Calculated properties

RbZnInAs2 [C2/m, No. 12], Cd replacing Zn, substitution level 1/6
functional: HSE06 hybrid DFT
calculated largest eigenvalue gap in the neighborhood of the Fermi level: 0.963 eV
calculated E_LUMO − E_HOMO: 0.963 eV